First-principles data

## Ta₅WAs₆ (Amm2, #38)
HSE06 hybrid DFT results
density of states within about 0.4 eV of the Fermi energy: 0.396 states/eV per atom

## BaPdAlSi₂ (I4̄m2, #119)
r2SCAN meta-GGA results
density of states within about 0.4 eV of the Fermi energy: 0.271 states/eV per atom

## Sc₃SnCN (P3̄m1, #164)
HSE06 hybrid DFT results
remark: doubtful
density of states within about 0.4 eV of the Fermi energy: 0.292 states/eV per atom

## Ni₉Ga₂As (P4/mmm, #123), neutral nickel-on-gallium antisite defect (Ni_Ga), periodic cell with 48 atoms
DFT (PBEsol) results
density of states within about 0.4 eV of the Fermi energy: 0.979 states/eV per atom
near-EF spin polarization: -20.86 %
net spin magnetization integrated over the cell: 6.718 μ_B
largest on-site spin moment: 0.758 μ_B

## LaRu₂GeN (Cmcm, #63)
r2SCAN meta-GGA results
density of states within about 0.4 eV of the Fermi energy: 0.495 states/eV per atom

## B11 TiAu (P4/nmm, #129), substitutional sodium on the titanium site (Na_Ti), 1 in every 16 substituted
GAM results
density of states within about 0.4 eV of the Fermi energy: 0.718 states/eV per atom

## La₃Ir₇Cu₂ (C2/m, #12), neutral copper-on-lanthanum antisite defect (Cu_La) (20-fold site), periodic cell with 36 atoms
DFT (PBEsol) results
density of states within about 0.4 eV of the Fermi energy: 0.791 states/eV per atom

## LaOs₂B₂ (Fddd, #70), substitutional carbon on the boron site (C_B), 1 in every 12 substituted
HSE06 hybrid DFT results
density of states within about 0.4 eV of the Fermi energy: 0.267 states/eV per atom

## TaIrCo (P6₃/mmc, #194), substitutional niobium on the tantalum site (Nb_Ta), 8.33% Nb doping
HISS results
density of states within about 0.4 eV of the Fermi energy: 0.452 states/eV per atom

## La₅GaAl₂ (I4/mcm, #140), neutral missing gallium atom (v_Ga), periodic cell with 32 atoms
HSE06 hybrid DFT results
density of states within about 0.4 eV of the Fermi energy: 0.774 states/eV per atom

## LaZnSi (P6₃/mmc, #194), substitutional indium on the zinc site (In_Zn), 1 in every 12 substituted
HSE06 hybrid DFT results
density of states within about 0.4 eV of the Fermi energy: 0.416 states/eV per atom

## δ-AuSn, substitutional palladium on the gold site (Pd_Au), 1 in every 16 substituted
r²SCAN+D3(BJ)-ATM results
density of states within about 0.4 eV of the Fermi energy: 0.321 states/eV per atom

## MoAl₅ (R3̄c, #167), substitutional gold on the molybdenum site (Au_Mo), 1 in every 8 substituted
DFT (PBEsol) results
density of states within about 0.4 eV of the Fermi energy: 0.326 states/eV per atom

## Ca₃Cu₂ (P4/mbm, #127), substitutional yttrium on the calcium site (Y_Ca) (6-fold site), 1 in every 18 substituted
GAM results
density of states within about 0.4 eV of the Fermi energy: 0.709 states/eV per atom

## Zr3TiN4 (P-1), neutral Ti vacancy, 32-atom cell
BEEF-vdW results
density of states within about 0.4 eV of the Fermi energy: 0.324 states/eV per atom

## Nb6CoRh (Pm-3)
DFT-LDA results
density of states within about 0.4 eV of the Fermi energy: 0.975 states/eV per atom
enthalpy of mixing ΔH_mix from the Pm3̄n end members Nb₃Rh and Nb₃Co: 4.678 meV/atom

## Ta₂WSnS₈ (P1, #1), substitutional nitrogen on the sulfur site (N_S) (site 4 of 8), 1 in every 16 substituted
SOGGA11 results
density of states within about 0.4 eV of the Fermi energy: 0.311 states/eV per atom

## Pd₆ZnIn₅ (C2/m, #12), substitutional lithium on the palladium site (Li_Pd) (next to 7 In, 6 Pd and 1 Zn), 1 in every 12 substituted
r2SCAN meta-GGA results
density of states within about 0.4 eV of the Fermi energy: 0.304 states/eV per atom

## Fe6SiGe2 (P-62m)
DFT (PBEsol) results
density of states within about 0.4 eV of the Fermi energy: 0.760 states/eV per atom
near-EF spin polarization: -58.82 %
largest on-site spin moment: 2.256 μ_B
magneto-crystalline anisotropy energy per atom (positive values indicate an easy axis): -0.025 meV/atom
Ku: -0.345 MJ/m³
orbital magnetic moment of the most magnetic element: 0.050 μ_B

## ScHfIr₂ (P4/mmm, #123), substitutional iron on the iridium site (Fe_Ir), 1 in every 16 substituted
DFT (PBEsol) results
density of states within about 0.4 eV of the Fermi energy: 0.499 states/eV per atom

## LaY₂Ga₆ (R3̄m, #166)
AM05 results
density of states within about 0.4 eV of the Fermi energy: 0.469 states/eV per atom

## V3Mn2Co (P4/mmm)
SOGGA results
density of states within about 0.4 eV of the Fermi energy: 0.842 states/eV per atom
near-EF spin polarization: 29.32 %
largest on-site spin moment: 1.211 μ_B

## SrPuO₄ (R3̄m, #166)
N12 results
remark: doubtful
density of states within about 0.4 eV of the Fermi energy: 0.608 states/eV per atom
near-EF spin polarization: 99.99 %

## Pt₂CuAl (P4/mmm, #123), substitutional tin on the platinum site (Sn_Pt), 1 in every 16 substituted
DFT (PBEsol) results
density of states within about 0.4 eV of the Fermi energy: 0.284 states/eV per atom

## RhPtAg (P4/nmm, #129)
HSEsol results
density of states within about 0.4 eV of the Fermi energy: 0.562 states/eV per atom

## Sr₂Cu₇AgAs₄ (C2/m, #12), dopants close together
r²SCAN+D3(BJ) results
density of states within about 0.4 eV of the Fermi energy: 0.218 states/eV per atom
defect pairing energy (negative when pairing is favourable): 0.017 eV

## Au₅Ag (Amm2, #38), neutral oxygen interstitial (Oᵢ), periodic cell with 36 atoms
MS-PBEl results
density of states within about 0.4 eV of the Fermi energy: 0.306 states/eV per atom

## CoTl₂GeO₆ (R3, #146)
r2SCAN meta-GGA results
density of states within about 0.4 eV of the Fermi energy: 0.220 states/eV per atom
near-EF spin polarization: -92.43 %
largest on-site spin moment: 2.658 μ_B

## GeSi13C2 (Cm)
optB88-vdW results
density of states within about 0.4 eV of the Fermi energy: 0.100 states/eV per atom

## NbS2, sheet
r2SCAN meta-GGA results
density of states within about 0.4 eV of the Fermi energy: 0.513 states/eV per atom

## La₃Y₅S₈ (R3̄m, #166), substitutional tellurium on the sulfur site (Te_S) (next to 2 La and 4 Y), 1 in every 16 substituted
vdW-DF3-opt1 results
density of states within about 0.4 eV of the Fermi energy: 0.480 states/eV per atom

## Sn5Ge8Si (Cm), neutral Ge vacancy (site 1 of 8), 42-atom cell
DFT (PBEsol) results
density of states within about 0.4 eV of the Fermi energy: 0.188 states/eV per atom